Computed values

At the DFT-r2SCAN level, InHOS (#11) shows a static relative permittivity of 9.
According to DFT-HSE06, CaMgAu2 (#123) has a ΔEf of -0.6 eV atom⁻¹.
According to MACE-MPA-0 (machine-learned potential), BaYNO (#123) has an average volume per atom of 18 A^3/atom.
At the PET-MAD-S 1.6 (machine-learned potential) level, Cd4HgS4Se (R3m) shows a C44 of 12.66 GPa, a Hill-averaged Poisson ratio of 0.385, a vL (polycrystal) of 3.745 km s⁻¹, a polycrystalline transverse sound velocity of 1.618 km s⁻¹ and a θD from elastic constants of 183.2 K.